We ran DFT-PBE on ordered ZnS0.5Se0.5 in P-4m2, no. 115 and found that its atomic volume is 22 A^3/atom.
We ran DFT (r2SCAN) on Y3TaO7 in C2221 and found that its calculated bandgap energy is 4.0 eV.
When Mg3ZnO4 in Pm-3m (-4.5% uniaxial strain along [111]) is calculated with PET-OMat-S (machine-learned potential), the strain-induced change in total energy is 18.28 meV/atom and the tension-positive uniaxial stress is -13.04 GPa.
When cubic potassium zinc trifluoride is calculated with GW (G0W0 from PBE), the calculated direct band gap is 9.159 eV.
We ran mBJ on beta-Si3N4 in P63/m (+1.5% uniaxial strain along [0001]) and found that its calculated direct band gap is 5.605 eV. As measured, unstrained Si3N4 (γ, spinel, Fd-3m) has a band gap of 5.05 eV.
When a 2D sheet of HfSeTe (+2.4% equibiaxial in-plane strain) is calculated with hybrid DFT (HSE06), the calculated direct band gap is 0.656 eV.
When K3Nb2O9Ta in Amm2, no. 38 ((100)-plane biaxial strain: +4.5%) is calculated with DFT (r2SCAN), the unit-cell parameter a is 3.888 Å, the lattice constant b is 17.84 Å, the c is 5.962 Å, the volumetric mass density is 5.044 g/cc, the mean nearest-neighbor separation is 2.055 Å and the shortest K–X distance (X in the first shell) is 2.726 Å.
We ran DFT (r2SCAN) on Fe2Li4O5 in C2/c, no. 15 and found that its maximum spin magnetic moment on a single atom is 3.930 μ_B.